Simulation summary

## clean α-Al₂O₃(0001) surface, ordered monolayer of the sulfonic acid C4H10O3S (R-SO3H → RSO3* + H*, R = butyl, H* on a surface anion)
BEEF-vdW on rev-vdW-DF2 geometries results
remark: not checked against measurements; a small difference, which magnifies errors
reaction energy per added molecule (on going from 2.56 to 3.41 per nm², negative if favourable): -3.8 eV
reaction energy per added molecule (on going from 3.41 to 5.11 per nm², negative if favourable): -0.4 eV

## Al(acac) adsorbed on Ir(111), acac: acetylacetonate
rev-vdW-DF2 results
shortest bond from adsorbate Al to surface Ir: 2.43 Å
longest C-C bond length within the adsorbate: 1.49 Å
Al-O bond length within the adsorbate: 1.82 Å
C-O bond length within the adsorbate: 1.30 Å

## amorphous form of InGaZnO₄, Zn atom (bonded to 4 O; to 5 O without the defect; 2.48 Å from the defect) at an O vacancy (charge 0; the missing O was bonded to 1 In and 3 Zn; nearest metals Zn at 1.7 Å, Zn at 1.9 Å, In at 2.0 Å, Zn at 2.5 Å and Ga at 3.5 Å)
r2SCAN results
remark: such values missed their lab check; a learned potential made the glass; it may ionize in a larger cell
quadrupole coupling C_Q of ⁶⁷Zn: 29.0 MHz
field-gradient asymmetry η: 0.81

## zinc-blende SiC, yttrium at the carbon position, charge +3, Y relaxed off the site, no free-carrier scattering, 1e20 defects/cm³, 300 K, relaxation-time approximation
HSE06 (partly with r²SCAN force constants) + T-matrix and Boltzmann transport results
remark: the same calculation in r2SCAN missed its lab check on dopants that give free carriers; the defect's scattering is probably a little low; may not be converged in the phonon mesh; from a small supercell, whose images affect the defect strongly
phonon frequency (below which 50% of the heat is carried): 1.9 THz
phonon mean free path (below which 50% of the heat is carried): 1200 nm